In experiments on SiC (3C), the band gap is 2.3 eV (indirect; same value listed for 0 K and room temperature).
Q: What does DFT-HSE06 give for 75R-SiC (space group R3m, #160)?
A: The calculated bandgap is 2.87 eV.

Task: estimate the DFT-r2SCAN result for CdMgSSe (space group R3m).
Answer: mean atomic volume 25.7 A^3/atom

Q: What does DFT-PBEsol give for tetragonal Co2Ni3 (space group I4/mmm, #139)?
A: The mean atomic volume is 10.4 A^3/atom.

Q: What does DFT-r2SCAN give for hexagonal MnNi3 (space group P63/mmc, #194) (remark: doubtful)?
A: The GH is 77.93 GPa, the Young's modulus (Voigt–Reuss–Hill average) is 204.1 GPa, the C11 is 280.1 GPa, the C12 is 141.2 GPa, the C13 is 100.8 GPa and the C33 is 361.1 GPa.

Task: estimate the DFT-HSE06 result for tetragonal ordered Hf0.5Ti0.5Ag5 (space group I4/mmm, #139) (uniaxially strained by -1% along [001]).
Answer: calculated bandgap 0.00 eV

Q: What does DFT-r2SCAN give for trigonal Ni2Cu4Al9 (space group P-3m1, #164)?
A: The unit-cell parameter a is 4.085 angstrom, the lattice constant c is 14.68 angstrom, the ρ_calc is 4.808 g/cm³, the ⟨dNN⟩ is 2.421 angstrom, the shortest center-to-vertex distance in the Ni coordination polyhedron is 2.388 angstrom and the maximum first-shell bond length around nickel is 2.754 angstrom.

Q: What does PET-OMAD-S (machine-learned potential) give for rhombohedral TiV2C2 (space group R-3m, #166)?
A: The mean atomic volume is 10.3 A^3/atom.

Task: estimate the MS-B86bl result for trigonal ordered Hf1.5Zr0.5CTe (space group P3m1, #156).
Answer: calculated bandgap 0.00 eV